DFT results

| compound | case | theory | remark | energy of the relaxed post-impact slab and all outgoing species at rest, relative to the initial slab plus the isolated projectile [eV] |
|---|---|---|---|---|
| rearranged form of amorphous SiO2 with F | one impact of a neutral 25 eV Ar atom, incident along the normal, aimed at a point 0.1 Å from the highest Si atom, on a line that passes 0.89 Å from F 0.8 Å above the top and 0.10 Å from Si 0.4 Å below the top, slab at 0 K | r2SCAN+rVV10 on r2SCAN geometries | not checked against measurements; one trajectory, not a mean; a learned potential made the glass | 3.35 |